{"compound": "ordered In0.8Ga0.2P0.8As0.2", "space_group": "Cm", "system": "(010) surface, slab thickness = 4.1 Å", "method": "SCAN", "electron affinity [eV]": 3.65}
{"compound": "Pt8S4SbSe11", "space_group": "P3m1", "method": "PBE+D3(BJ)", "density of states within about 0.4 eV of the Fermi level [states/eV per atom]": 0.263}
{"compound": "PbGePBr", "space_group": "Pmn2_1", "system": "sheet, 2 ML", "method": "DFT (LDA)", "electron affinity [eV]": 4.95}
{"compound": "CoFe", "space_group": "Imma", "system": "(010) surface, slab thickness = 4.0 Å", "method": "DFT-PBEsol", "surface energy [J/m2]": 2.63}
{"compound": "Sc4In3N7", "space_group": "C2/m", "system": "neutral vacant In site (site 2 of 2), supercell size: 42 atoms, reference: pure elements", "method": "PET-OMat-S+D3(BJ) (machine-learned potential)", "formation energy [eV]": 4.03}
{"compound": "ordered Ga1.5Al0.5O3", "space_group": "Cm", "system": "Si incorporated on the Ga sublattice (site 2 of 3), substitution level 1/9", "method": "DFT-PBE", "lattice constant a [Å]": 12.42, "lattice constant b [Å]": 3.035, "lattice constant c [Å]": 5.813, "mean distance from the doped site to its 4 nearest neighbours [Å]": 1.670, "change in volume per atom [%]": 0.681}
{"compound": "AgSe", "system": "(110) film, approximately 10 Å thick", "method": "DFT-PBEsol", "density of states within about 0.2 eV of the Fermi level [states/eV per atom]": 0.907}
{"compound": "HfZr2CN2", "space_group": "P3m1", "method": "MACE-MPA-0 (machine-learned potential)", "bulk modulus [GPa]": 260}
{"compound": "Ba2NaOsO6", "space_group": "Fm-3m", "method": "WC", "largest spin moment on one atom [μB]": 0.004}
{"compound": "Ge3Si3N8", "space_group": "C2", "system": "B substituting for Si (site 2 of 2), 1 in 6", "method": "r2SCAN+D3(BJ)", "remark": "doubtful: it includes the strain energy of another functional's geometry", "substitution energy [eV]": 3.20}
{"compound": "rutile GeO2", "space_group": "P42/mnm", "system": "(100) surface, 8.9 Å film", "method": "HSE06@PBE", "ionization potential [eV]": 9.82}
{"compound": "ordered Na0.25Li0.75TaO3", "space_group": "R32", "method": "DFT-r2SCAN", "remark": "doubtful: the cell and its end members may not have kept one structure", "energy of mixing from LiTaO3 and NaTaO3 in the R-3c structure [meV/atom]": 11.61}